First-principles data

the ionizing electron–GeH2(NH2)2 collision producing GeH2(NH2) + NH2⁺ + 2e in the gas phase was studied in B2GP-PLYP-D3(BJ)//ωB97X-D3(BJ) (remark: not checked against measurements), where its thermochemical threshold energy at 0 K equals 14.67 eV.

CH2CNCH2(ads) on RhAl(110) with Al/Rh termination was studied in rev-vdW-DF2, where its longest C-N bond length within the adsorbate equals 1.47 Å.

the gas-phase dissociative electron attachment e⁻ + RhCp(CO)(PF3) → Rh(CO)(PF3)⁻ + Cp was studied in B2GP-PLYP-D3(BJ)//ωB97X-D3(BJ) (remark: not checked against measurements), where its thermochemical threshold energy at 0 K equals 1.51 eV.

Within ωB97M-V/SMD//B3LYP-D4, the first transition state in the aqueous oxidation of the Ge-Si bond of Ge(OSiH3)(SiH3)2-SiH3 (a cluster model of SiGe under its native oxide) by peracetic acid (3 further explicit waters, etchant at 1 mol/L, multistep oxidation; at this point: Si-O forms and H transfer) is found to have a Ge-Si Wiberg bond order (bond to the leaving group) of 0.89, an intrinsic atomic orbital charge on the central Ge of 0.23 e and an intrinsic atomic orbital charge on the leaving Si of 0.61 e.

A surface O atom (bonded to 2 Ti, and to Si of the adsorbate; 0.1 Å above the adsorbate-free surface's top heavy atom) beside the adsorbed product of the step SiMe3(NMe2) → SiMe3* + NMe2* on bare TiO2 rutile (110) surface (adsorbed at a surface density of 0.87 × 10¹⁴ per cm²) was studied in PBEsol ΔSCF on r²SCAN+rVV10 geometries (remark: its lab check passed, but had no case like this; the product may have lower forms), where its core-level O 1s binding energy (from the vacuum level of the adsorbate-free surface, calibrated to one measured line) equals 536.53 eV and its core-level O 1s binding-energy shift (relative to the substrate's own line) equals 0.42 eV.

A C atom (bonded to 2 H at 1.08 to 1.10 Å and 2 Si at 1.94 to 1.98 Å; bonded to the added H; 0.7 Å into the amorphous SiO2 from the interface at the Si face (0001) of 4H-SiC) at interstitial H (charge +1; 1.6 Å into the amorphous SiO2 from the interface at the Si face (0001) of 4H-SiC) in a stack of nitrided SiO2 on the polar faces of 4H-SiC was studied in PBEsol ΔSCF on HSE06 geometries (remark: atoms' shifts narrowly missed their lab check; one small model of the interface), where its core-level C 1s binding-energy shift (relative to the same atom without the defect) equals 0.35 eV, its initial-state part of the C 1s shift (relative to the same atom without the defect) equals -0.14 eV and its final-state (screening) part of the C 1s shift (relative to the same atom without the defect) equals 0.49 eV.

An O atom (bonded to 1 In and 2 Ga; 3.20 Å from the defect) at an O vacancy holding two H (charge 0; as two H on metals; the missing O was bonded to 1 In and 2 Ga; nearest metals Ga at 1.9 Å, Ga at 2.0 Å, In at 2.2 Å, In at 3.5 Å and Ga at 3.7 Å) in amorphous In-Ga oxide (In:Ga = 1:1) was studied in HSE06 on r²SCAN geometries (remark: such values missed their lab check; a learned potential made the glass), where its quadrupole coupling C_Q of ¹⁷O equals 4.99 MHz.

Within HSE06 (relaxed in HSE06), O-site vacancy in 1:5 In:Ga amorphous oxide (cation atomic ratio) (number of atoms: 180, sample index: 8) (remark: a learned potential made the glass; not checked against measurements; the RPA puts such levels lower in energy) is found to have a transition level below conduction band (+2/0, between each charge's most stable site) of -0.02 eV.